DFT results

crystal; symmetry; system; theory; remark; adsorption energy of H less that of OH by RPBE [eV]
L12 Al3Ho; -; -; RPBE; +1.25 eV on another face; 0.96
Cu2Mg; #227; -; RPBE; +0.56 eV and +0.71 eV on other faces; 0.94
Al6BTa10; #162; -; RPBE; +0.84 eV on another face; 0.51
Hf5TaGe4; P4/m; slab: large; RPBE; +1.54 eV on another face; 0.95